formula & symmetry & case & method & nearest-neighbour distance d$_{NN}$ of Cd (neighbour: O), charge +2 [Å] & cadmium displacement from the lattice site in the +2 charge state [Å] & nearest-neighbour distance d$_{NN}$ of Cd (neighbour: O), charge +1 [Å] & cadmium displacement from the lattice site in the +1 charge state [Å] & nearest-neighbour distance d$_{NN}$ of Cd (neighbour: O), charge -1 [Å] & cadmium displacement from the lattice site in the -1 charge state [Å] \\
\hline
ordered Hf$_{0.5}$Zr$_{0.5}$O$_{2}$ & Cmmm & Cd dopant on a Hf site & DD-RSH-CAM & 2.11 & 0.24 & 2.09 & 0.46 & 2.21 & 0.12 \\